interstitial O in non-crystalline InGaZnO₄, site of a peroxide dumbbell at defect charge 0, one O lying 1.88 Å from Ga and 2.07 Å from Zn, its partner 2.00 and 2.22 Å from two Zn atoms | HSE06 (relaxed in HSE06) (remark: a learned potential made the glass; not checked against measurements, and a related check on crystals missed; one site in one model) | (0/-1) CTL below the CBM 0.65 eV | (0/-1) CTL above the VBM 1.99 eV